Calculated properties

Crystal	Space group	Functional	Result
Cu₂Pt₂Y	I4/mmm	r2SCAN meta-GGA	unscreened Drude plasma frequency ħω_p 4.35 eV; minimum Drude plasma frequency over polarization directions 3.68 eV; localised surface plasmon Q factor (−ε_1/ε_2) for 633 nm light 0.08; solar absorptance at zero transmittance 43 %; visible transmittance T_vis at a film thickness of 10 nm 25 %; hyperbolic bandwidth 0.00 eV
InS₂Zr	R3̄m	r2SCAN+rVV10	unscreened Drude plasma frequency ħω_p 4.36 eV; minimum Drude plasma frequency over polarization directions 2.20 eV; lowest volume plasmon energy E_p 2.11 eV; transparency window width above the plasmon energy 0.00 eV; solar absorptance at zero transmittance 49 %; visible transmittance T_vis at a film thickness of 10 nm 49 %
SiY₂	P6̄2m	r2SCAN meta-GGA	unscreened Drude plasma frequency ħω_p 1.99 eV; minimum Drude plasma frequency over polarization directions 1.39 eV; lowest volume plasmon energy E_p 14.00 eV; solar absorptance at zero transmittance 55 %; visible transmittance T_vis at a film thickness of 10 nm 25 %; hyperbolic bandwidth 0.00 eV
Sc3RuRh2Ge3	Amm2	r2SCAN meta-GGA	unscreened Drude plasma frequency ħω_p 4.38 eV; minimum Drude plasma frequency over polarization directions 1.49 eV; lowest volume plasmon energy E_p 17.71 eV; solar absorptance at zero transmittance 44 %; visible transmittance T_vis at a film thickness of 10 nm 28 %; hyperbolic bandwidth 0.73 eV
AlBa₂Mg₆	C2/m	r2SCAN meta-GGA	unscreened Drude plasma frequency ħω_p 3.37 eV; minimum Drude plasma frequency over polarization directions 3.29 eV; lowest volume plasmon energy E_p 9.58 eV; localised surface plasmon Q factor (−ε_1/ε_2) for 633 nm light 0.60; solar absorptance at zero transmittance 31 %; visible transmittance T_vis at a film thickness of 10 nm 28 %
Al₂Pd₃PtY₂	P3m1	r2SCAN meta-GGA	unscreened Drude plasma frequency ħω_p 4.85 eV; minimum Drude plasma frequency over polarization directions 3.76 eV; lowest volume plasmon energy E_p 12.96 eV; localised surface plasmon Q factor (−ε_1/ε_2) for 633 nm light 0.82; solar absorptance at zero transmittance 36 %; visible transmittance T_vis at a film thickness of 10 nm 50 %
SrCaAuZn	Amm2	r2SCAN meta-GGA	unscreened Drude plasma frequency ħω_p 4.06 eV; minimum Drude plasma frequency over polarization directions 3.09 eV; lowest volume plasmon energy E_p 3.92 eV; transparency window width above the plasmon energy 0.00 eV; localised surface plasmon Q factor (−ε_1/ε_2) for 633 nm light 1.3; solar absorptance at zero transmittance 32 %
CuAuBe4	F-43m	r2SCAN meta-GGA	unscreened Drude plasma frequency ħω_p 5.34 eV; lowest volume plasmon energy E_p 18.94 eV; localised surface plasmon Q factor (−ε_1/ε_2) for 633 nm light 0.07; solar absorptance at zero transmittance 45 %; visible transmittance T_vis at a film thickness of 10 nm 35 %; average interband contribution to Im(ε) in the 800–2500 nm range 23
Cu₂GeHf	Cmcm	r2SCAN meta-GGA	unscreened Drude plasma frequency ħω_p 3.43 eV; minimum Drude plasma frequency over polarization directions 2.93 eV; lowest volume plasmon energy E_p 16.89 eV; solar absorptance at zero transmittance 47 %; visible transmittance T_vis at a film thickness of 10 nm 20 %; hyperbolic bandwidth 0.00 eV
CuFeP	P4/nmm	r2SCAN meta-GGA	unscreened Drude plasma frequency ħω_p 1.90 eV; lowest volume plasmon energy E_p 20.01 eV; localised surface plasmon Q factor (−ε_1/ε_2) for 633 nm light 0.02; solar absorptance at zero transmittance 46 %; visible transmittance T_vis at a film thickness of 10 nm 24 %; average interband contribution to Im(ε) in the 800–2500 nm range 31
CuGe₂IrY	I4̄m2	r2SCAN meta-GGA	unscreened Drude plasma frequency ħω_p 4.49 eV; minimum Drude plasma frequency over polarization directions 3.87 eV; lowest volume plasmon energy E_p 16.10 eV; solar absorptance at zero transmittance 44 %; visible transmittance T_vis at a film thickness of 10 nm 37 %; hyperbolic bandwidth 0.00 eV
Ag₆In₆Y	Immm	r2SCAN meta-GGA	unscreened Drude plasma frequency ħω_p 5.05 eV; minimum Drude plasma frequency over polarization directions 4.89 eV; lowest volume plasmon energy E_p 10.63 eV; localised surface plasmon Q factor (−ε_1/ε_2) for 633 nm light 0.41; solar absorptance at zero transmittance 31 %; visible transmittance T_vis at a film thickness of 10 nm 16 %
LaAgZn	C2/m	r2SCAN meta-GGA	unscreened Drude plasma frequency ħω_p 3.69 eV; minimum Drude plasma frequency over polarization directions 3.12 eV; lowest volume plasmon energy E_p 11.62 eV; localised surface plasmon Q factor (−ε_1/ε_2) for 633 nm light 0.79; solar absorptance at zero transmittance 33 %; visible transmittance T_vis at a film thickness of 10 nm 35 %
Ca₂SnZn	Fm3̄m	r2SCAN meta-GGA	unscreened Drude plasma frequency ħω_p 1.99 eV; lowest volume plasmon energy E_p 11.68 eV; localised surface plasmon Q factor (−ε_1/ε_2) for 633 nm light 0.30; solar absorptance at zero transmittance 37 %; visible transmittance T_vis at a film thickness of 10 nm 33 %; average interband contribution to Im(ε) in the 800–2500 nm range 50
Cr3S4	Fd-3m	r2SCAN meta-GGA	unscreened Drude plasma frequency ħω_p 1.91 eV; lowest volume plasmon energy E_p 20.43 eV; solar absorptance at zero transmittance 68 %; visible transmittance T_vis at a film thickness of 10 nm 52 %; average interband contribution to Im(ε) in the 800–2500 nm range 4.5
Fe₂NiPt₃	Cmmm	r2SCAN meta-GGA	unscreened Drude plasma frequency ħω_p 5.89 eV; minimum Drude plasma frequency over polarization directions 5.80 eV; localised surface plasmon Q factor (−ε_1/ε_2) for 633 nm light 0.09; solar absorptance at zero transmittance 35 %; visible transmittance T_vis at a film thickness of 10 nm 14 %; average interband contribution to Im(ε) in the 800–2500 nm range 33